DFT results

| Crystal | Symmetry | Theory | Unscreened intraband plasma energy [eV] | Lowest principal unscreened plasma frequency [eV] | −Re(ε)/Im(ε) at a wavelength of 633 nm | Total solar absorptance of an opaque surface [%] | Visible transmittance T_vis at a film thickness of 10 nm [%] | Average interband dielectric loss factor ε″ over the 800–2500 nm band |
|---|---|---|---|---|---|---|---|---|
| ScRh3Al2 | P-3m1 | r2SCAN meta-GGA | 3.12 | 2.54 | 0.12 | 47 | 32 | 34 |